DFT results

Ba12Pt2Ag5 (C2/m) / r2SCAN meta-GGA / bare plasma frequency ω_pl: 1.56 eV / v_F,rms: 2.53 ×10⁵ m/s / electrical resistivity times electron MFP: 55.4 ×10⁻¹⁶ Ω m² / ω_p,min: 1.45 eV / maximum Drude plasma frequency: 1.74 eV / ρ × λ (best axis): 47.0 ×10⁻¹⁶ Ω m²
La3Mg2In4 (C2/m) / r2SCAN meta-GGA / bare plasma frequency ω_pl: 2.34 eV / v_F,rms: 3.39 ×10⁵ m/s / electrical resistivity times electron MFP: 31.7 ×10⁻¹⁶ Ω m² / ω_p,min: 1.72 eV / maximum Drude plasma frequency: 2.66 eV / ρ × λ (best axis): 24.0 ×10⁻¹⁶ Ω m²
BaGa intermetallic (No. 166) / r²SCAN+rVV10 / bare plasma frequency ω_pl: 1.55 eV / v_F,rms: 3.65 ×10⁵ m/s / electrical resistivity times electron MFP: 77.6 ×10⁻¹⁶ Ω m² / ω_p,min: 1.46 eV / maximum Drude plasma frequency: 1.60 eV / ρ × λ (best axis): 70.0 ×10⁻¹⁶ Ω m²
Y3AuN (Pm-3m) / r2SCAN meta-GGA / bare plasma frequency ω_pl: 2.63 eV / v_F,rms: 2.55 ×10⁵ m/s / electrical resistivity times electron MFP: 20.6 ×10⁻¹⁶ Ω m² / current spin polarisation P: -39 %